Simulation summary

PBEsol run on (11-20)-oriented Ge3RuSr surface (P63/mmc), film 12.3 angstroms in thickness finished: computed band gap = 0.00 eV
LDA run on (100)-oriented Cl5NiRb2 surface (I4mm), film 10.5 angstroms in thickness finished: computed band gap = 0.38 eV
HSE06 run on O6SbSrV (Cm) finished: computed band gap = 3.31 eV
r²SCAN+rVV10+SOC run on ordered PtSe1.8Te0.2 (Cm) finished: computed band gap = 0.00 eV
PBEsol run on Al5Cu2, film with its surfaces parallel to the (101) planes, approximately 8 Å thick, with Co on the outermost Cu sites finished: computed band gap = 0.00 eV
TASK run on AgInSe2 (Pna21), (010) surface, 12.8 Å film finished: computed band gap = 1.68 eV; vs observed: bulk AgInSe2 (I-42d): band gap = 1.18 eV
mBEEF run on HfZr2Cu (P4/mmm), (110) surface, 6.7 Å film finished: computed band gap = 0.00 eV
PBEsol+DMFT run on Ta2Co3Au2 (R-3m), (0001) surface, 19.9 Å film finished: computed band gap = 0.00 eV